DFT results

LiSCN (lithium thiocyanate) in #160
functional: hybrid DFT (HSE06)
remark: without LO-TO splitting
highest zone-center phonon frequency: 2148 cm⁻¹

Zr2MoO4(PO4)2 (zirconium molybdate phosphate) in #60
functional: DFT (r2SCAN)
remark: without LO-TO splitting
highest zone-center phonon frequency: 1190 cm⁻¹

MoTeO6 in #2
functional: DFT (r2SCAN)
remark: without LO-TO splitting
highest zone-center phonon frequency: 1031 cm⁻¹

Rb2PdBr4 (rubidium tetrabromopalladate) in #123
functional: r2SCAN+rVV10
remark: without LO-TO splitting
highest zone-center phonon frequency: 246 cm⁻¹

KBaP in #189
functional: r2SCAN+rVV10
remark: without LO-TO splitting
highest zone-center phonon frequency: 240 cm⁻¹

NaLiPb2Te3 in #160
functional: DFT (r2SCAN)
remark: without LO-TO splitting
highest zone-center phonon frequency: 314 cm⁻¹

PbSnF4 (lead tin fluoride) in #39
functional: r2SCAN+rVV10
remark: without LO-TO splitting
highest zone-center phonon frequency: 430 cm⁻¹

Ba(SCN)Cl in #11
functional: hybrid DFT (HSE06)
remark: without LO-TO splitting
highest zone-center phonon frequency: 2162 cm⁻¹